DFT results

amorphous InGaZnO4 of low density (5.24 g/cm³), In atom (bonded to 5 O at 2.09 to 2.25 Å), defect-free, quenched sample 2
functional: LAK on r2SCAN geometries
remark: such values missed their lab check, which had only other elements; a learned potential made the glass
C_Q(¹¹⁵In): 238 MHz

amorphous indium gallium zinc oxide with an atomic ratio of In:Ga:Zn = 3:1:1, In atom (bonded to 5 O; to 6 O without the defect; 2.72 Å from the defect) at an O vacancy holding two H (charge +2; as one H on metal and a hydroxyl; the missing O was bonded to 3 In; nearest metals In at 1.8 Å, In at 2.5 Å, In at 2.7 Å, Zn at 3.3 Å and In at 3.5 Å)
functional: HSE06 on r2SCAN geometries
remark: such values missed their lab check, which had only other elements; a learned potential made the glass
C_Q(¹¹⁵In): 378 MHz

amorphous In-Ga-Zn oxide (In:Ga:Zn = 2:1:1), In atom (bonded to 5 O; 3.26 Å from the defect) at interstitial H (charge -1; as H on metal; nearest metals Ga at 1.6 Å, Zn at 2.4 Å, In at 2.7 Å, In at 3.3 Å and In at 3.3 Å)
functional: r2SCAN meta-GGA
remark: such values missed their lab check, which had only other elements; a learned potential made the glass; usually not the lowest form at this charge
C_Q(¹¹⁵In): 204 MHz
electric-field-gradient (EFG) asymmetry η: 0.80

glassy In2O3, In atom (bonded to 6 O; 3.93 Å from the defect) at interstitial H (charge +1; as a hydroxyl; nearest metals In at 2.5 Å, In at 2.5 Å, In at 2.6 Å, In at 2.7 Å and In at 2.8 Å)
functional: r2SCAN meta-GGA
remark: such values missed their lab check, which had only other elements; a learned potential made the glass
C_Q(¹¹⁵In): -215 MHz
electric-field-gradient (EFG) asymmetry η: 0.78

amorphous In-Ga-Zn oxide (In:Ga:Zn = 5:1:6), In atom (with a share of the trapped electrons; neighbours O at 2.20, 2.21, 2.22, 2.30 and 2.45 Å; nearest metal Ga at 2.71 Å; 1.98 Å from the defect) at an O vacancy (charge 0; the missing O was bonded to 1 In, 1 Ga and 2 Zn; nearest metals Ga at 1.5 Å, In at 2.0 Å, Zn at 2.1 Å, Zn at 2.8 Å and Zn at 2.9 Å)
functional: HSE06 on r2SCAN geometries
remark: such values missed their lab check, which had only other elements; a learned potential made the glass
C_Q(¹¹⁵In): -279 MHz
electric-field-gradient (EFG) asymmetry η: 0.41

amorphous oxide of In and Zn in the atomic ratio 2:1, In atom (bonded to 5 O; 3.99 Å from the defect) at interstitial H (charge -1; as a hydroxyl; nearest metals Zn at 2.2 Å, In at 2.6 Å, Zn at 2.9 Å, In at 3.1 Å and In at 3.1 Å)
functional: LAK on r2SCAN geometries
remark: such values missed their lab check, which had only other elements; a learned potential made the glass; the structure isn't a minimum in HSE06; it may ionize in a larger cell; metals trap two of the electrons, and in HSE06 such forms are almost never as stable as charge +1; includes a lasting rearrangement of the glass
C_Q(¹¹⁵In): 182 MHz

amorphous indium gallium zinc oxide with an atomic ratio of In:Ga:Zn = 4:1:1, In atom (neighbours O at 2.13, 2.22, 2.25, 2.27 and 2.36 Å; H at 1.91 Å; nearest metal Ga at 3.17 Å; 1.91 Å from the defect) at an O vacancy holding one H (charge +1; as H on metal; the missing O was bonded to 3 In and 1 Ga; nearest metals In at 2.1 Å, Ga at 2.2 Å, In at 2.3 Å, In at 2.7 Å and Zn at 3.0 Å)
functional: r2SCAN meta-GGA
remark: such values missed their lab check, which had only other elements; a learned potential made the glass
C_Q(¹¹⁵In): -188 MHz
electric-field-gradient (EFG) asymmetry η: 0.52

amorphous oxide of In and Ga in the atomic ratio 1:1, In atom (bonded to 5 O; 3.21 Å from the defect) at interstitial H (charge +1; as a hydroxyl; nearest metals Ga at 2.4 Å, In at 2.6 Å, In at 2.6 Å, In at 2.9 Å and In at 3.2 Å)
functional: LAK on r2SCAN geometries
remark: such values missed their lab check, which had only other elements; a learned potential made the glass
C_Q(¹¹⁵In): -172 MHz

amorphous indium gallium zinc oxide with an atomic ratio of In:Ga:Zn = 10:1:1, In atom (bonded to 5 O; 2.42 Å from the defect) at an O vacancy (charge +2; the missing O was bonded to 4 In; nearest metals In at 2.3 Å, In at 2.4 Å, In at 2.4 Å, In at 2.8 Å and In at 3.4 Å)
functional: LAK on r2SCAN geometries
remark: such values missed their lab check, which had only other elements; a learned potential made the glass
C_Q(¹¹⁵In): 132 MHz

amorphous oxide of In and Ga in the atomic ratio 1:2, In atom (bonded to 6 O; 2.95 Å from the defect) at interstitial H (charge +1; as a hydroxyl; nearest metals Ga at 2.4 Å, Ga at 2.5 Å, In at 2.6 Å, In at 2.9 Å and In at 3.1 Å)
functional: LAK on r2SCAN geometries
remark: such values missed their lab check, which had only other elements; a learned potential made the glass
C_Q(¹¹⁵In): -133 MHz

amorphous indium gallium zinc oxide with an atomic ratio of In:Ga:Zn = 1:3:2, In atom (bonded to 5 O; 3.88 Å from the defect) at interstitial H (charge -1; as H on metal; nearest metals Ga at 1.5 Å, Zn at 2.5 Å, In at 2.5 Å, Ga at 3.0 Å and Zn at 3.4 Å)
functional: HSE06 on r2SCAN geometries
remark: such values missed their lab check, which had only other elements; a learned potential made the glass; usually not the lowest form at this charge
C_Q(¹¹⁵In): 420 MHz

amorphous indium gallium zinc oxide with an atomic ratio of In:Ga:Zn = 4:2:3, In atom (with a share of the trapped electrons; neighbours O at 2.08, 2.19, 2.20 and 2.34 Å; nearest metal In at 2.81 Å; 2.25 Å from the defect) at an O vacancy (charge 0; the missing O was bonded to 4 In; nearest metals In at 2.2 Å, In at 2.2 Å, In at 2.4 Å, In at 2.4 Å and In at 3.1 Å)
functional: HSE06 on r2SCAN geometries
remark: such values missed their lab check, which had only other elements; a learned potential made the glass
C_Q(¹¹⁵In): -316 MHz
electric-field-gradient (EFG) asymmetry η: 0.87

amorphous indium gallium zinc oxide with an atomic ratio of In:Ga:Zn = 5:1:3, In atom (with a share of the trapped electrons; neighbours O at 2.12, 2.21, 2.22, 2.23 and 2.23 Å; nearest metal Zn at 2.91 Å; 2.06 Å from the defect) at an O vacancy (charge 0; the missing O was bonded to 2 In and 1 Zn; nearest metals In at 1.4 Å, In at 2.1 Å, Zn at 2.2 Å, In at 3.2 Å and Zn at 3.3 Å)
functional: HSE06 on r2SCAN geometries
remark: such values missed their lab check, which had only other elements; a learned potential made the glass; the sign means little, as η is near 1
C_Q(¹¹⁵In): 92 MHz
electric-field-gradient (EFG) asymmetry η: 0.92

amorphous In-Zn oxide (In:Zn = 1:1), In atom (bonded to 5 O and 1 H; to 5 O without the defect; 1.84 Å from the defect) at interstitial H (charge -1; as H on metal; nearest metals Zn at 1.7 Å, In at 1.8 Å, Zn at 2.5 Å, In at 2.8 Å and Zn at 3.3 Å)
functional: LAK on r2SCAN geometries
remark: such values missed their lab check, which had only other elements; a learned potential made the glass; usually not the lowest form at this charge
C_Q(¹¹⁵In): 316 MHz

amorphous oxide of In and Zn in the atomic ratio 1:3, In atom (bonded to 6 O; 3.65 Å from the defect) at an O vacancy holding one H (charge +1; as H on metal; the missing O was bonded to 1 In and 3 Zn; nearest metals Zn at 2.0 Å, Zn at 2.0 Å, In at 2.4 Å, Zn at 2.4 Å and Zn at 3.2 Å)
functional: LAK on r2SCAN geometries
remark: such values missed their lab check, which had only other elements; a learned potential made the glass
C_Q(¹¹⁵In): -132 MHz

amorphous indium gallium zinc oxide with an atomic ratio of In:Ga:Zn = 2:1:2, In atom (bonded to 5 O at 2.08 to 2.17 Å), quenched sample no. 2, free of defects
functional: LAK on r2SCAN geometries
remark: such values missed their lab check, which had only other elements; a learned potential made the glass
C_Q(¹¹⁵In): 183 MHz

amorphous indium gallium zinc oxide with an atomic ratio of In:Ga:Zn = 2:2:1, In atom (bonded to 6 O; 3.84 Å from the defect) at interstitial H (charge +1; as a hydroxyl; nearest metals Ga at 2.3 Å, Ga at 2.4 Å, Ga at 2.6 Å, Zn at 2.7 Å and In at 2.7 Å)
functional: LAK on r2SCAN geometries
remark: such values missed their lab check, which had only other elements; a learned potential made the glass
C_Q(¹¹⁵In): 127 MHz